Ca2NbMoO6(110) surface (space group P21/c, monoclinic) / r2SCAN meta-GGA / surface energy per unit area 1.42 J/m^2
Mn3B2 (space group Cmmm, orthorhombic) / r2SCAN meta-GGA / volume per atom 9.7 A^3/atom
FeScTaO5 (space group P21/c, monoclinic) / r2SCAN+U / E_form -3.00 eV per atom
Ti2AlC MAX phase (space group P63/mmc) / r2SCAN+DMFT at 600 K with a fixed double counting / relative DMFT spectral weight of the magnetic ions at the poorer gap edge (taken as 0 for no gap or a gap set by a wide band) 0.00 %
Ti2VO6 (space group P21, monoclinic) / r2SCAN+U / calculated E_gap 1.03 eV
In3C2 (space group Pmmm, orthorhombic) / r2SCAN meta-GGA / D_calc 6.24 g cm⁻³ / signed distance to the hull of all other phases (positive above) 217 meV/atom / energy of cohesion 4.27 eV per atom / DOS at E_F 0.30 per eV per atom
LiMnAs (space group P4/nmm), (001) surface / r2SCAN+rVV10 / ionization potential 3.55 eV
LaCo4Ru(201) surface (space group Cmmm, orthorhombic) / DFT (PBEsol) / E_vac − E_F 3.82 eV
LiPb4MnTa5S11 (space group R3m) / r2SCAN meta-GGA / D_calc 7.87 g cm⁻³ / signed distance to the hull of all other phases (positive above) 23 meV/atom / energy of cohesion 5.09 eV per atom / DOS at E_F 0.23 per eV per atom
Ca2Ru3Ir2B4 (space group Fmmm, orthorhombic) / r2SCAN meta-GGA / bulk elastic modulus 177 GPa
MnHfN2 (space group Pna21, orthorhombic) / r2SCAN meta-GGA / D_calc 7.90 g cm⁻³ / signed distance to the hull of all other phases (positive above) 73 meV/atom / energy of cohesion 6.06 eV per atom
CO (space group P213, cubic) / r2SCAN+rVV10 / volume per atom 20.1 A^3/atom
Mn2NiZn (space group Fm-3m, cubic) / r2SCAN meta-GGA / shear modulus of elasticity 56 GPa / Young's modulus 146 GPa
Y4MnFe2AlO12 (space group P21/c, monoclinic) / r2SCAN meta-GGA / shear modulus of elasticity 89 GPa / Young's modulus 232 GPa
HfW4C5 (space group R3m, rhombohedral) / r2SCAN meta-GGA / D_calc 14.98 g cm⁻³ / signed distance to the hull of all other phases (positive above) 99 meV/atom / energy of cohesion 7.89 eV per atom / DOS at E_F 0.11 per eV per atom
ZnMoN2 (space group P63mc, hexagonal) / r2SCAN meta-GGA / D_calc 7.52 g cm⁻³ / energy of cohesion 4.59 eV per atom
Sr2GeO3 (space group Pbca, orthorhombic) / r2SCAN meta-GGA / E_form -2.51 eV per atom
LiTiO2 (space group Cm, monoclinic) / r2SCAN meta-GGA / total magnetic moment per atom 0.00 μ_B/atom
Cr2GaGe (space group I4/mmm) / r2SCAN meta-GGA / total magnetic moment per atom 0.00 μ_B/atom
Mg3O2 (space group P-3m1, trigonal) / r2SCAN meta-GGA / E_form -2.35 eV per atom
NiSO3·5H2O (space group P1) / r2SCAN+rVV10 / D_calc 2.39 g cm⁻³ / signed distance to the hull of all other phases (positive above) 41 meV/atom / energy of cohesion 3.83 eV per atom
Nb3N2 (space group P63/mmc, hexagonal) / r2SCAN meta-GGA / volume per atom 12.4 A^3/atom
ordered Hg0.5Zn0.5S (space group I-42d, tetragonal) / r2SCAN+rVV10 / E_form -0.58 eV per atom
Mn2Ga2Sn3Si2 (space group I4/mmm, tetragonal) / r2SCAN meta-GGA / D_calc 6.78 g cm⁻³ / signed distance to the hull of all other phases (positive above) 135 meV/atom / energy of cohesion 3.49 eV per atom / DOS at E_F 0.45 per eV per atom